Computed values

r2SCAN+U gives a Zn interstitial defect in barium lanthanum iron oxide Ba6La2Fe4O15 (Cc) an interstitial zinc binding energy of -2.02 eV, an insertion voltage V_ins (one Zn atom added) of -1.01 V, a volume change on inserting one Zn atom of 15.0 Å³ and a total magnetic moment of the cell with one extra Zn atom relative to the pristine cell of 0.00 Bohr magnetons.
r2SCAN predicts that the magnesium indium chromium oxide MgInCrO4 (Imma) has a largest atomic magnetic moment of 2.45 Bohr magnetons, a magnetisation μ0M of 0.00 T and an energy advantage of parallel spin alignment over the best alternative arrangement of -11 meV per magnetic atom.
r2SCAN+rVV10 predicts that GeSb2Se4 (R3m) has a shear modulus G of 23 GPa and a Young's modulus E of 57 GPa.
r2SCANh predicts that Al2CuMg28NaO32 (Cmmm) has a density ρ of 3.75 g/cm³ and an energy above the lowest-energy combination of other phases of 43 meV/atom.
r2SCAN gives the lithium nickel oxide LiNi4O5 (I4/m) a ΔEf of -1.30 eV per atom.
r2SCAN+rVV10 gives the indium tantalum niobium selenide In2Ta2NbSe6 (R32) a shear modulus G of 33 GPa and a Young's modulus E of 79 GPa.
HSE06 predicts that ordered InAs0.2P0.8 (I-4) has a calculated E_gap of 1.21 eV.
HSE06+D3 predicts that Li2BaSiTe4 (I-42m) has a calculated minimum direct energy gap of 1.22 eV, a calculated E_gap with SO coupling of 1.20 eV, a density ρ of 4.90 g/cm³ and an energy above the lowest-energy combination of other phases of -2 meV/atom.
r2SCAN predicts that the (102) facet of magnesium rhodium silicide MgRhSi (Pnma) has a γ_surf of 1.39 J/m^2.
r2SCAN predicts that the calcium zinc phosphide Ca2ZnP2 (Cmc21) has a density ρ of 3.14 g/cm³, an energy above the lowest-energy combination of other phases of -65 meV/atom and a crystal binding energy relative to isolated atoms of 3.64 eV per atom.
r2SCAN+U+rVV10 predicts that the zirconium tin oxide Zr5Sn5O14 (P1) has a ΔEf of -2.62 eV per atom.
r2SCAN+DMFT at 600 K with a fixed double counting, paramagnetic predicts that intermetallic Fe8Pt (I4/mmm) (double counting: fixed, kelvin: 600) has a gap in the paramagnetic DMFT spectral function of 0.0 eV.